DFT results

Calculations on a Co_Hf center in t-hafnium oxide with HSE06 (remark: this charge state isn't settled) yield a nearest-neighbour Co–O distance, charge state -2 of 2.05 angstrom, a cobalt displacement from the lattice site in the -2 charge state of 0.02 angstrom, a nearest-neighbour Co–O distance, charge state -4 of 2.02 angstrom and a cobalt displacement from the lattice site in the -4 charge state of 1.28 angstrom.